[r2SCAN] Ba2Pd6AuB in R-3m: electrons per atom (filled shells, Ba 5p) = 6.0, band centre from the Fermi level (filled shells, Ba 5p) = -13.46 eV, electrons per atom (filled shells, Pd 4d) = 9.4, band centre from the Fermi level (filled shells, Pd 4d) = -2.72 eV, electrons per atom (filled shells, Au 5d) = 9.7, band centre from the Fermi level (filled shells, Au 5d) = -4.39 eV
[r2SCAN] K2InNpO6 in Fm-3m: electrons per atom (filled shells, Np 6d) = 1.8, band centre from the valence band top (filled shells, Np 6d) = -3.01 eV, electrons per atom (filled shells, Np 5f) = 3.5, band centre from the valence band top (filled shells, Np 5f) = -2.10 eV, electrons per atom (filled shells, O 2p) = 4.7, band centre from the valence band top (filled shells, O 2p) = -1.86 eV